Calculated properties

| formula | case | functional | remark | relative activation energy for vacancy hopping vs Ni (barrier difference less binding) [eV] |
|---|---|---|---|---|
| Nb on Ni's site in amorphous Ni50Ta50 | mean over sites | r²SCAN | this method missed its lab check; a learned potential made the glass; some hops end in hardly any well; only 1 site gave a value; sites were chosen for an easy hop of the host's atom | 0.50 |